Computed values

## TaNb2P3 in Cm
PET-MAD-S 1.6 (machine-learned potential) results
bulk modulus: 173 GPa

## AgCuSe in P4/nmm, +1% strain applied along the [110] axis
vdW-DF-C09 results
computed energy band gap: 0.00 eV

## TaVNb2S8, two-dimensional crystal, both in-plane lattice constants changed by -2.4%
CHGNet 0.3.0 (machine-learned potential) results
energy difference ΔE with respect to the unstrained lattice: 6.966 meV/atom
mean in-plane stress (σxx + σyy)/2 (negative in compression): -1.607 N/m

## TiZn2Ge in P4/mmm
SevenNet-0 (machine-learned potential) results
C44: 3.41 GPa
isotropic Poisson ratio (VRH): 0.443